First-principles data

Crystal; Space group; Functional; Result
CuNbTe2; P2_1/m, No. 11; DFT (r2SCAN); "C44 55.6 GPa; C55 39.9 GPa; C66 34.9 GPa; C15 17.8 GPa; C25 7.1 GPa; C35 3.1 GPa"
Mg3VO4; Cmmm, No. 65; r²SCAN+U; "C11 356 GPa; C12 89.3 GPa; C13 84.2 GPa; C22 335 GPa; C23 87.4 GPa; C33 332 GPa"